Computed values

| Compound | Symmetry | Method | Softest optical mode frequency at q = 0 in GGA-PBEsol (negative if unstable) [1/cm] | Highest zone-centre vibrational frequency in PBEsol neglecting LO–TO splitting [1/cm] | Lowest phonon frequency at cell-doubling q-points (PBEsol, negative if imaginary) [1/cm] | Largest imaginary phonon frequency from PBEsol (shown as negative, 0 if none) [1/cm] | Highest phonon frequency calculated with PBEsol [1/cm] | Average phonon frequency (PBEsol) [1/cm] |
|---|---|---|---|---|---|---|---|---|
| CrTiN2 | R-3m, rhombohedral | PBEsol, harmonic | 159 | 629 | 126 | 0 | 629 | 381 |